YSi2 (#191) by LDA => electronic DOS in a window of about ±0.2 eV centered on the Fermi energy 0.582 states/eV per atom, average Fermi velocity 7.000 10⁵ m/s